Calculated properties

With HISS, we obtain for a Ga-vacancy complex (Ga_Si–V_Si) in elemental silicon (net spin 1 μB at charge 0 and 2 μB at charge -1) (remark: the spin is unsure; such values missed their lab check) a vertical emission energy if radiative (electron capture at charge 0) of 0.37 eV, a vertical photoionization energy (electron release from charge -1) of 0.73 eV, a vertical emission energy if radiative (hole capture at charge -1) of 0.68 eV and a vertical photoionization energy (hole release from charge 0) of 1.05 eV.